First-principles data

[r²SCAN] BiLiO₃ (R3̄): calculated min. direct gap = 1.949 eV [measured: BiLiO3 (Pccn): band gap 1.63 eV]